DFT results

tetragonal SnPb$_{2}$GeAs$_{4}$ (space group I$\bar{4}$, no. 82) by r2SCAN meta-GGA -> density ρ 6.595 g/cm3, nearest-neighbor distance averaged over all atoms 2.597 angstrom, cell length a 7.061 angstrom, lattice constant c 9.144 angstrom, mean distance d$_{avg}$ of the 4 nearest atoms from the Pb site 3.001 angstrom
AsNO (space group Cc) by HSE06 hybrid DFT -> density ρ 3.829 g/cm3, nearest-neighbor distance averaged over all atoms 1.726 angstrom, cell length a 7.047 angstrom, unit-cell edge length b 7.082 angstrom, lattice constant c 4.929 angstrom, lattice angle β of the conventional cell 132.3 °
tetragonal Au$_{2}$BaSi$_{2}$ (space group I4/mmm, no. 139) by r2SCAN meta-GGA -> density ρ 9.167 g/cm3, nearest-neighbor distance averaged over all atoms 2.729 angstrom, cell length a 4.559 angstrom, lattice constant c 10.24 angstrom, mean distance d$_{avg}$ of the 16 nearest atoms from the Ba site 3.440 angstrom
tetragonal Cs2NaAsBr5Cl (space group I4mm, #107) by HSE06 hybrid DFT -> density ρ 3.878 g/cm3, nearest-neighbor distance averaged over all atoms 2.879 angstrom, cell length a 7.916 angstrom, lattice constant c 10.91 angstrom, average distance from Br to its 2 nearest neighbors 2.806 angstrom, average distance from Cl to its 2 nearest neighbors 2.636 angstrom
cubic Al$_{4}$NbZr (space group F$\bar{4}$3m, no. 216), -0.5% (001) biaxial strain by r2SCAN meta-GGA -> density ρ 4.897 g/cm3, nearest-neighbor distance averaged over all atoms 2.739 angstrom, minimum distance from Nb to its nearest neighbors 3.039 angstrom, first-shell Nb bond distance (max.) 3.180 angstrom, strain perpendicular to the (001) plane 0.228 %
MgAl2B6 (space group R-3m) by r2SCAN meta-GGA -> density ρ 3.052 g/cm3, nearest-neighbor distance averaged over all atoms 1.956 angstrom, cell length a 5.231 angstrom, lattice constant c 9.859 angstrom, average distance from Al to its 12 nearest neighbors 2.395 angstrom, average distance from Mg to its 12 nearest neighbors 2.398 angstrom
PdPtNi2Te8 (space group C2/m) by r2SCAN+D3(BJ) -> density ρ 8.462 g/cm3, nearest-neighbor distance averaged over all atoms 2.610 angstrom, cell length a 10.45 angstrom, unit-cell edge length b 7.889 angstrom, lattice constant c 6.851 angstrom, lattice angle β of the conventional cell 90.22 °
monoclinic TiZrBr$_{8}$ (space group P2, no. 3) by HSE06+D3 -> density ρ 3.912 g/cm3, nearest-neighbor distance averaged over all atoms 2.473 angstrom, cell length a 6.472 angstrom, unit-cell edge length b 7.935 angstrom, lattice constant c 6.749 angstrom, lattice angle β of the conventional cell 107.6 °
hexagonal Hf$_{3}$Si$_{5}$ (space group P$\bar{6}$2m, no. 189) by r2SCAN meta-GGA -> density ρ 8.667 g/cm3, nearest-neighbor distance averaged over all atoms 2.533 angstrom, cell length a 6.331 angstrom, lattice constant c 3.731 angstrom, mean distance d$_{avg}$ of the 10 nearest atoms from the Hf site 2.824 angstrom
tetragonal HgIn$_{2}$LaSi (space group I4mm, no. 107) by r2SCAN meta-GGA -> density ρ 7.999 g/cm3, nearest-neighbor distance averaged over all atoms 2.841 angstrom, cell length a 4.423 angstrom, lattice constant c 12.68 angstrom, mean distance d$_{avg}$ of the 4 nearest atoms from the In site 2.910 angstrom
trigonal TiTa$_{4}$VC$_{6}$ (space group P$\bar{3}$m1, no. 164) by r2SCAN meta-GGA -> density ρ 11.66 g/cm3, nearest-neighbor distance averaged over all atoms 2.188 angstrom, cell length a 3.116 angstrom, lattice constant c 15.15 angstrom, mean distance d$_{avg}$ of the 6 nearest atoms from the Ti site 2.193 angstrom
YAg3P (space group P4mm) by r2SCAN meta-GGA -> density ρ 7.445 g/cm3, nearest-neighbor distance averaged over all atoms 2.676 angstrom, cell length a 3.944 angstrom, lattice constant c 6.358 angstrom, mean first-shell distance at the Ag site 2.707 angstrom
cubic ZnCd$_{3}$Se$_{4}$ (space group P$\bar{4}$3m, no. 215) by r2SCAN meta-GGA -> density ρ 5.484 g/cm3, nearest-neighbor distance averaged over all atoms 2.541 angstrom, cell length a 6.014 angstrom, mean distance d$_{avg}$ of the 4 nearest atoms from the Se site 2.606 angstrom
famatinite-type In3GaAs4 (space group I-42m) by r2SCAN meta-GGA -> density ρ 5.498 g/cm3, nearest-neighbor distance averaged over all atoms 2.535 angstrom, cell length a 6.000 angstrom, lattice constant c 11.98 angstrom, mean distance d$_{avg}$ of the 4 nearest atoms from the As site 2.599 angstrom
cubic PtHfSi (space group F$\bar{4}$3m, no. 216) by r2SCAN meta-GGA -> density ρ 11.97 g/cm3, nearest-neighbor distance averaged over all atoms 2.625 angstrom, cell length a 6.063 angstrom, smallest separation between any platinum atom and another atom 2.625 angstrom
tetragonal AuZnSr$_{4}$ (space group P4/mmm, no. 123) by r2SCAN meta-GGA -> density ρ 4.440 g/cm3, nearest-neighbor distance averaged over all atoms 3.334 angstrom, cell length a 5.461 angstrom, lattice constant c 7.687 angstrom, mean distance d$_{avg}$ of the 8 nearest atoms from the Zn site 3.347 angstrom
PdCuS2 (space group Pmna) by r2SCAN meta-GGA -> density ρ 5.294 g/cm3, nearest-neighbor distance averaged over all atoms 2.299 angstrom, cell length a 6.075 angstrom, unit-cell edge length b 4.825 angstrom, lattice constant c 5.009 angstrom, mean distance d$_{avg}$ of the 4 nearest atoms from the Pd site 2.329 angstrom
monoclinic CdCaSrTeO$_{6}$ (space group Cm, no. 8) by r2SCAN meta-GGA -> density ρ 5.750 g/cm3, nearest-neighbor distance averaged over all atoms 2.055 angstrom, cell length a 9.837 angstrom, unit-cell edge length b 5.716 angstrom, lattice constant c 5.762 angstrom, lattice angle β of the conventional cell 124.3 °
rhombohedral Cu$_{3}$Pd$_{2}$NiP$_{6}$ (space group R$\bar{3}$, no. 148) by r2SCAN meta-GGA -> density ρ 6.194 g/cm3, nearest-neighbor distance averaged over all atoms 2.380 angstrom, cell length a 6.300 angstrom, lattice constant c 15.16 angstrom, average distance from Ni to its 8 nearest neighbors 2.373 angstrom, average distance from Pd to its 8 nearest neighbors 2.475 angstrom
PtAl4Si (space group P4/mmm) by r2SCAN meta-GGA -> density ρ 5.274 g/cm3, nearest-neighbor distance averaged over all atoms 2.546 angstrom, cell length a 4.247 angstrom, lattice constant c 5.781 angstrom, mean distance d$_{avg}$ of the 8 nearest atoms from the Si site 2.603 angstrom
monoclinic HgCu$_{2}$GeS$_{2}$Te$_{2}$ (space group C2, no. 5) by DFT (PBEsol) -> density ρ 6.382 g/cm3, nearest-neighbor distance averaged over all atoms 2.379 angstrom, cell length a 12.44 angstrom, unit-cell edge length b 5.782 angstrom, lattice constant c 5.805 angstrom, lattice angle β of the conventional cell 116.2 °
Ti3W2Al (space group P4/mmm) by r2SCAN meta-GGA -> density ρ 9.275 g/cm3, nearest-neighbor distance averaged over all atoms 2.719 angstrom, cell length a 3.229 angstrom, lattice constant c 9.242 angstrom, mean distance d$_{avg}$ of the 14 nearest atoms from the Ti site 2.937 angstrom
monoclinic PdKRbBr$_{2}$Cl$_{2}$ (space group P2/m, no. 10) by HSE06 hybrid DFT -> density ρ 3.192 g/cm3, nearest-neighbor distance averaged over all atoms 2.649 angstrom, cell length a 7.297 angstrom, unit-cell edge length b 4.382 angstrom, lattice constant c 7.543 angstrom, lattice angle β of the conventional cell 95.27 °
tetragonal PdTi (space group P4/nmm, no. 129) by r2SCAN meta-GGA -> density ρ 8.156 g/cm3, nearest-neighbor distance averaged over all atoms 2.611 angstrom, cell length a 3.220 angstrom, lattice constant c 6.061 angstrom, mean distance d$_{avg}$ of the 14 nearest atoms from the Ti site 2.924 angstrom